According to binary-encounter-Bethe (BEB) theory on Hartree-Fock orbitals with an ωB97M-V threshold, gaseous HfMe(OMe) (name: methoxo(methyl)hafnium) (remark: not checked against measurements; Hartree-Fock's electronic state may differ from DFT's) has a Maxwellian EII rate coefficient at kT_e = 2 eV of 1.9e-15 m³/s, a Maxwellian EII rate coefficient at kT_e = 3 eV of 8e-15 m³/s, a Maxwellian EII rate coefficient at kT_e = 5 eV of 3.2e-14 m³/s and a Maxwellian EII rate coefficient at kT_e = 10 eV of 1.2e-13 m³/s.